Simulation summary

BaHgBi in #194 by PBEsol+D3 (remark: doubtful: it includes the strain energy of another functional's geometry) -> formation energy from the elements -0.6 eV per atom
CsAuSe<sub>2</sub> in #127, under an applied pressure of 1.5 GPa by GW (G₀W₀@r2SCAN) -> calculated minimum direct energy gap 2.537 eV
Rb<sub>4</sub>Te<sub>3</sub>Se in #6, at the lattice parameters of Cs<sub>4</sub>Te<sub>3</sub>Se by DFT (r2SCAN) -> ⟨d<sub>NN</sub>⟩ 3.199 Å, Rb-site bond length averaged over the 11 nearest neighbours 3.986 Å
Ti2SnPtS8 in P3m1 by GFN1-xTB (tight binding) (remark: doubtful: it relaxed to a cell whose proportions differ from the given one's by over 8%) -> average volume per atom 17 A^3/atom
Au<sub>4</sub>In<sub>3</sub>Sb<sub>3</sub> in #156, +2% equibiaxial strain in (0001), other strain components zero by DFT (r2SCAN) -> ⟨d<sub>NN</sub>⟩ 2.857 Å, minimum first-shell distance around Au 2.798 Å, longest center-to-vertex distance in the Au coordination polyhedron 3.240 Å
FeCSi in #12, ferromagnetically ordered by TM -> magnetic moment 0.2 μ_B/atom
triclinic Zn2Ag4Si2SeSTe6 in P1, in the unit cell of Ag4Cd2Si2SeSTe6 by PBE0 (remark: doubtful) -> calculated minimum direct energy gap 1.319 eV
InTa3Bi5 in P6/mmm by DFT (PBEsol) -> average volume per atom 28 A^3/atom
Pt<sub>7</sub>Co in #139 by DFT (PBEsol) (remark: not the ground state) -> bulk elastic modulus 278 GPa
trifluorophosphine in #40, under an applied pressure of 2 GPa by r2SCAN+D3(BJ) (remark: doubtful) -> hole eff. mass (directional harmonic avg.) 5.735 m0
MgLa3S in Pmmm by DFT (r2SCAN) -> formation energy from the elements -0.9 eV per atom
SnSi<sub>2</sub> in #53, +1% [010] uniaxial strain by hybrid DFT (HSE06) -> mean density of states in a window of roughly ±0.4 eV centred on E<sub>F</sub> 0.083 states/eV per atom